Calculated properties

According to r2SCAN+rVV10, the etch step (*Si)3Si• + COF2(g) → (*Si)3SiF + COF(g) (the dangling bond taking F from COF2) on H/Si(111) at a coverage of one H on every top-layer Si atom (in-plane cell area of 1.15 nm²) (remark: this method missed its lab check on barriers; a lower path may exist; semilocal DFT tends to lower or remove radicals' barriers) has a barrier height ΔE‡ above the adsorbed pre-reaction complex of 1.07 eV, an E(TS) − E(separated reactants) of 0.87 eV, a backward activation energy E$_{a}$,b (adsorbed products as reference) of 1.57 eV and a largest forward energy span between any two states of the reaction profile, including desorption of 1.07 eV. According to RPBE//r2SCAN+rVV10, the reaction H* + H* → H2(g) (recombinative desorption) at two bonded surface atoms (Ga-H and N-H) on otherwise clean GaN(10-10), strained by −3.0% in its plane (1.24 nm² cell) (remark: r2SCAN+rVV10 missed its lab check on barriers) has a ΔE‡ of 2.49 eV and an energy barrier of the reverse surface reaction, from adsorbed products of 0.82 eV. According to RPBE//r2SCAN+rVV10, the etch step CF4(g) → CF3 (on 1 O) + F (on 2 Zn) (CF4 breaking its C-F bond) on ZnO(10$\bar{1}$0) (wurtzite, P6_3mc, clean surface) (in-plane cell area of 1.34 nm²) (remark: not checked against measurements) has a barrier height ΔE‡ above the adsorbed pre-reaction complex of 2.31 eV, an E(TS) − E(separated reactants) of 2.48 eV, a reverse barrier height of 3.29 eV and an overall activation energy (maximum energy increase from any state to any subsequent state) of 2.48 eV. According to rev-vdW-DF2//r2SCAN+rVV10, the reaction O-H* + HfCl4 → O-HfCl3* + HCl (first ligand exchange) on OH-terminated amorphous HfO$_{2}$ (6.7 OH/nm²) (surface supercell of 1.19 nm²) (remark: r2SCAN+rVV10 missed its lab check on barriers; one patch of a glass that a learned potential made) has a ΔE‡ (from the adsorbed state) of 1.03 eV, an apparent activation energy (TS relative to the separated reactants) of -1.33 eV, an energy barrier of the reverse surface reaction, from adsorbed products of 0.20 eV and a maximum uphill energy along the full pathway through desorption, from any state to any later one of 1.14 eV. At the RPBE//r2SCAN+rVV10 level, the etch step (*O)2SiF2 + HF(g) + HF(g) → (*O)SiF3 + *OH + HF(g) (HF breaking the Si-O back bond, with a second HF as the proton's relay) on F/SiO$_{2}$(0001) (α-quartz, F coverage 9.7 nm⁻²) (in-plane cell area of 1.44 nm²) (remark: r2SCAN+rVV10 missed its lab check on barriers) shows a barrier height ΔE‡ above the adsorbed pre-reaction complex of 1.36 eV, an E(TS) − E(separated reactants) of 1.25 eV and a backward activation energy E$_{a}$,b (adsorbed products as reference) of 0.97 eV. According to HSE06-D3(BJ)//r2SCAN+rVV10, the reaction SiH3Cl(g) → SiH2Cl* + H* (dissociative adsorption) at the two atoms of one dimer (bare Ge and bare Ge) on 2×1-reconstructed clean Ge(001) (surface supercell of 2.56 nm²) (remark: r2SCAN+rVV10 missed its lab check on barriers) has a ΔE‡ (from the adsorbed state) of 0.47 eV, an apparent activation energy (TS relative to the separated reactants) of 0.01 eV, an activation energy of the reverse reaction of 1.74 eV and an overall activation energy, largest rise from any state to a later one of 0.47 eV. At the optB88-vdW//r2SCAN+rVV10 level, the reaction iPrOH → OiPr* + H* (by O-H scission; iPrOH = isopropanol) on bare Ru(0001) slab (supercell area of 1.01 nm²) (remark: r2SCAN+rVV10 missed its lab check on barriers) shows a barrier height measured from the adsorbed state of 0.76 eV and an apparent barrier (transition state vs. separated reactants) of -0.18 eV. At the r2SCAN+rVV10 level, the reaction Hf-O + H2O → Hf-OH + H-O of one molecule with one Hf-O bond in Hf$_{2}$Si$_{2}$O$_{5}$N$_{2}$ in non-crystalline form (bond with the minimum transition-state energy among those sampled) (remark: barely checked against measurements; a learned potential made the glass; probably about 0.2 eV too low, to judge by coupled cluster on molecules; the search is unsure in glasses with a metal; the attacked bond doesn't fully break) shows a transition-state energy above the molecule's lowest state beside the bond of 0.79 eV. According to optB88-vdW//r2SCAN+rVV10, the reaction Ru(tmm)(CO)3 → Ru(tmm)(CO)2* + CO* (Ru(tmm)(CO)3 = tricarbonyl(trimethylenemethane)ruthenium) at a full inhibitor layer of butanal (bound by butanal → C4H7O* + ½ H2; 5.6 per nm²) on clean TiN (100) facet (supercell area of 1.78 nm²) (remark: not checked against measurements; a higher saddle may lie on the way; from a constrained structure, not a true saddle; its electronic state is in doubt; the inhibitors move aside, over an unknown barrier) has a barrier height measured from the adsorbed state of 2.45 eV. At the HSE06-D3(BJ)//r2SCAN+rVV10 with a ωB97M-V cluster correction level, the etch step (*Ge)(*GeH)(*Si)Si(OH) + H2O(g) + H2O(g) → (*Ge)(*Si)Si(OH)2 + *GeH2 + H2O(g) (H2O breaking the Si-Ge dimer bond, with a second H2O as the proton's relay) on Si$_{0.5}$Ge$_{0.5}$(100) surface with OH on the Si atom and H on the Ge atom of every dimer, on alternating sides of the dimer row (reacting Si initially bonded to O (1.66 Å), Si (2.36 Å), Ge (2.40 Å) and Ge (2.46 Å), breaking the 2.46 Å bond, cell area 1.22 nm²) (remark: r2SCAN+rVV10 missed its lab check on barriers; a higher saddle may lie on the way; one random arrangement of the alloy) shows a barrier height ΔE‡ above the adsorbed pre-reaction complex of 1.11 eV, an E(TS) − E(separated reactants) of -0.08 eV and a backward activation energy E$_{a}$,b (adsorbed products as reference) of 1.64 eV. At the HSE06-D3(BJ)//r2SCAN+rVV10 level, the ligand transfer F* + SiCl2(CH3)2 → Cl* + SiFCl(CH3)2, which hands Cl to a top In atom (originally bonded to 3 O and 3 F) on F-covered bixbyite In$_{2}$O$_{3}$(111) with 3.4 F atoms per nm² (cell area 1.78 nm²) (remark: r2SCAN+rVV10 missed its lab check on barriers) shows a barrier height measured from the adsorbed state of 0.79 eV, an energy of the transition state relative to the isolated reactants of 0.24 eV, a transition-state energy relative to the adsorbed products of 1.69 eV and an effective activation energy E$_{a}$,eff (largest uphill climb from any state to a later one, desorption included) of 0.79 eV. At the HSE06-D3(BJ)//r2SCAN+rVV10 with a CCSD(T) cluster correction level, the etch step (*N)2(*NH)SiF + HF(g) → (*N)(*NH)SiF2 + *NH (HF breaking the Si-N back bond (to *N)) on β-Si3N4(0001) with 6.0 OH and 6.0 NH per nm² (1.50 nm² cell) (remark: r2SCAN+rVV10 missed its lab check on barriers; the saddle may be that of another motion; the surface is metastable, as it has a lower form) shows a barrier height ΔE‡ above the adsorbed pre-reaction complex of 1.35 eV, an E(TS) − E(separated reactants) of 0.91 eV and a reverse barrier height of 0.64 eV. At the rev-vdW-DF2//r2SCAN+rVV10 level, the reaction Hf(NEtMe)4 → Hf(NEtMe)3* + NEtMe* (Hf(NEtMe)4 = tetrakis(ethylmethylamido)hafnium) at a full inhibitor layer of (dimethylamino)trimethylsilane (bound by SiMe3(NMe2) → SiC5H14N* + ½ H2; 2.0 per nm²) on bare W(110) slab (supercell area of 1.48 nm²) (remark: not checked against measurements; its electronic state is in doubt; the inhibitors move aside, over an unknown barrier) shows a barrier height measured from the adsorbed state of 2.48 eV. According to rev-vdW-DF2 on r2SCAN+rVV10 geometries, the reaction Sc-O + H2O → Sc-OH + H-O of one molecule with one Sc-O bond in Sc$_{2}$O$_{3}$ in non-crystalline form (for one 2.31 Å bond chosen as representative, with 7 O around the Sc under attack and 4 Sc around the leaving O, at 90°, 100° and 132° to the bond) (remark: barely checked against measurements; a learned potential made the glass; other bonds change too; probably about 0.2 eV too low, to judge by coupled cluster on molecules; the search is unsure in glasses with a metal; includes the molecule's move from another atom, where it may react more easily; a higher saddle may lie on the way) has a transition-state energy above the molecule's lowest state beside the bond of 0.81 eV. At the rev-vdW-DF2//r2SCAN+rVV10 level, the reaction O-H* + Ru(C6H6)(chd) → O-Ru(chd)(C6H6·H)* (Ru(C6H6)(chd) = (benzene)(1,3-cyclohexadiene)ruthenium) on amorphous WO3 with 4.1 OH per nm² (a model of tungsten's native oxide) (1.46 nm² cell) (remark: r2SCAN+rVV10 missed its lab check on barriers; a lower path may exist; one patch of a glass that a learned potential made) shows a barrier height measured from the adsorbed state of 1.05 eV and an apparent barrier (transition state vs. separated reactants) of 0.19 eV. According to rev-vdW-DF2//r2SCAN+rVV10, the reaction O-H* + Ru(EtCp)2 → O-Ru(EtCp)* + EtCpH (Ru(EtCp)2 = bis(ethylcyclopentadienyl)ruthenium) on amorphous MoO$_{3}$ with 4.1 OH/nm² (model of the native oxide on Mo) (supercell area of 1.46 nm²) (remark: r2SCAN+rVV10 missed its lab check on barriers; an electron probably moves on adsorption; its electronic state is in doubt; one patch of a glass that a learned potential made; the adsorbed molecule is an ion) has a barrier height measured from the adsorbed state of 1.19 eV. At the HSE06-D3(BJ)//r2SCAN+rVV10 level, the ligand transfer Cl* + CF3COOH → CF3COO* + HCl, which hands CF3COO to a top Ni atom (originally bonded to 5 Cl) on (10$\bar{1}$4) NiCl$_{2}$ (cell area 1.44 nm²) (remark: r2SCAN+rVV10 missed its lab check on barriers; a lower path may exist) shows a barrier height measured from the adsorbed state of 1.08 eV, an energy of the transition state relative to the isolated reactants of 0.23 eV, a transition-state energy relative to the adsorbed products of 0.06 eV and an effective activation energy E$_{a}$,eff (largest uphill climb from any state to a later one, desorption included) of 1.45 eV. According to r2SCAN on r2SCAN+rVV10 geometries, the reaction Al-O + H2 → Al-H + H-O of one molecule with one Al-O bond in Al$_{2}$O$_{3}$ in non-crystalline form (for one 1.72 Å Al–O bond chosen for its low-energy transition state, attacked Al coordinated by 4 O, leaving O by 3 Al, Al–O–Al angles 127° and 148° to that bond) (remark: barely checked against measurements; a learned potential made the glass; other bonds change too; probably about 0.2 eV too low, to judge by coupled cluster on molecules; the search is unsure in glasses with a metal; the attacked bond doesn't fully break; a higher saddle may lie on the way) has a transition-state energy above the molecule's lowest state beside the bond of 0.71 eV.